{"formula": "(10-10) trigonal BaMg2Bi2 surface", "sg": "P-3m1, trigonal", "case": "terminated by half a plane of Ba over MgBi", "xc": "r2SCAN+rVV10", "tensile surface stress averaged over directions [N/m]": -0.1}
{"formula": "SnC2O4", "sg": "C2/c", "case": "(11-1) surface, ending in SnO over O", "xc": "r2SCAN+rVV10", "tensile surface stress averaged over directions [N/m]": 0.1}
{"formula": "(0 1 1) orthorhombic TaNb4C5 surface", "sg": "Immm, orthorhombic", "case": "terminated by half a plane of C over Nb, C, Nb, C and Ta", "xc": "r²SCAN", "tensile surface stress averaged over directions [N/m]": 1.6}
{"formula": "(10-10) trigonal Ti6N surface", "sg": "P-31m, trigonal", "case": "terminated by 2 Ti over Ti2N", "xc": "r²SCAN", "tensile surface stress averaged over directions [N/m]": 2.9}
{"formula": "(1 0 3) orthorhombic TiTa2C3 surface", "sg": "Immm, orthorhombic", "case": "terminated by TiTa2C3 over TiTa2C3", "xc": "r²SCAN", "tensile surface stress averaged over directions [N/m]": 3.8}
{"formula": "(0 1 1) orthorhombic La3SnN2 surface", "sg": "Pmmn, orthorhombic", "case": "terminated by Sn over La2N", "xc": "r2SCAN+rVV10", "tensile surface stress averaged over directions [N/m]": 0.9}
{"formula": "(1 0 0) tetragonal ScHfN2 surface", "sg": "P4/mmm, tetragonal", "case": "terminated by half a plane of HfN over ScN", "xc": "r²SCAN", "tensile surface stress averaged over directions [N/m]": 1.5}
{"formula": "(1 1 2) tetragonal rubidium hexaiodotellurate surface", "case": "terminated by half a plane of I over half a plane of I and I", "xc": "r2SCAN+rVV10", "tensile surface stress averaged over directions [N/m]": 0.0}
{"formula": "(10-10) hexagonal Ba3CrN3 surface", "sg": "P63/m, hexagonal", "case": "terminated by Ba over N", "xc": "r²SCAN", "tensile surface stress averaged over directions [N/m]": 0.9}
{"formula": "(1 0 0) monoclinic Ti4GeSi3 surface", "sg": "P21/m, monoclinic", "case": "terminated by Ti2Si2 over GeSi", "xc": "r²SCAN", "tensile surface stress averaged over directions [N/m]": 1.3}
{"formula": "(0 0 1) tetragonal YAg2Si2 surface", "sg": "I4/mmm, tetragonal", "case": "terminated by half a plane of Ag over Si", "xc": "r²SCAN", "tensile surface stress averaged over directions [N/m]": 0.1}
{"formula": "Sr3PdIrO6", "sg": "C2/c", "case": "(010) surface, ending in Sr2O2 over Sr", "xc": "r²SCAN", "tensile surface stress averaged over directions [N/m]": 2.0}